Simulation summary

| crystal | system | method | distance from N to its nearest bonded Si neighbour [angstrom] | longest N–Si bond length [angstrom] |
|---|---|---|---|---|
| bare β-Si3N4(10-10) | surface N atom (bonded to 2 Si; level with the surface's top heavy atom; one of 6 alike) | r²SCAN+rVV10 | 1.61 | 1.62 |